First-principles data

Ca4GeP4 (P42/nmc, tetragonal), point defect Al_Ge, optimal growth conditions for forming the defect by r2SCAN with HSE06 band edges (remark: further charges may be stable) → formation energy with Fermi level in mid gap 0.58 eV
HfO2 (Pca21), Si on Hf's site next to Si on Hf's site by PBE0 → binding energy (positive if they attract) (Si_Hf(0) + Si_Hf(+1) → Si_Hf–Si_Hf(+1)) 1.08 eV, binding energy (positive if they attract) (Si_Hf(0) + Si_Hf(0) → Si_Hf–Si_Hf(0)) 0.95 eV, binding energy (positive if they attract) (Si_Hf(-1) + Si_Hf(-1) → Si_Hf–Si_Hf(-2)) 1.80 eV
VNiP (Pnma), dilute Al solute by DFT-r2SCAN (remark: it replaces P) → heat of solution at saturation 1.01 eV, change of volume 3.6 Å³ per solute atom
geikielite (magnesium titanate), (0001) surface, top layer Mg, then 3 O by DFT-r2SCAN → tensile surface stress averaged over directions -2.5 N/m
bixbyite scandium oxide, migration of the Sn_Sc–Vac_Sc pair, q = -2 by RPA+ on HSE06's orbitals (remark: r2SCAN's value in the smaller cell, where this and the later corrections are taken, differs from the larger cell's by 0.20 eV; this method missed its lab check) → migration barrier (in all three dimensions) 2.92 eV
LiNbO3-type zinc metastannate, point defect Li_Zn by DFT-HSE06 → transition level above valence band (+1/-1) 0.74 eV, transition level below conduction band (+1/-1) 2.40 eV
Cd0.879Pb0.121Te (F-43m, cubic), random substitutional alloy by r2SCAN+rVV10 (remark: The cell didn't keep the structure that is given, since its atoms moved up to 1.0 Å from their sites and it was strained by 4%, so its values are those of a distorted form) → mixing energy 11.3 meV/atom, interaction parameter 0.212 eV per shared site, density 5.95 g/cm³, volume above Vegard's law -2.3 %
Ti4Ge3Si (P21/m, monoclinic), (100) surface, top layer 2 Ti, then 2 Ge by DFT-r2SCAN → surface energy 1.5 J/m2